Calculated properties

Formula, Symmetry, Theory, Result
RbCdCl3, Pnma, r²SCAN+rVV10, mean Bader basin volume V_Bader of Rb 26.1 Å3; mean Bader basin volume V_Bader of Cd 16.1 Å3; mean Bader basin volume V_Bader of Cl 30.2 Å3
MgSi23, "Pm-3n, no. 223", r2SCAN, mean Bader basin volume V_Bader of Mg 11.0 Å3; mean Bader basin volume V_Bader of Si 21.7 Å3